First-principles data

Cr₃F₈In₂ (P1̄, #2), (001) face, top layer In, then F, from the bulk band edges by r²SCAN+U+rVV10 => ionization potential 4.61 eV
calcium magnesium pyrophosphate (CaMgP₂O₇) (P1̄, #2), Cl_O center, site 2i at 0.37 0.1 0.66 by HSE06 => transition level above valence band (+1/-1) 4.53 eV, transition level below conduction band (+1/-1) 2.68 eV